First-principles data

Within r²SCAN, TaFeB (P-62m) is found to have a magnetisation with spins free to turn of 0.00 T and a lead of the lowest order, collinear or not, over parallel spins of 124 meV per magnetic atom.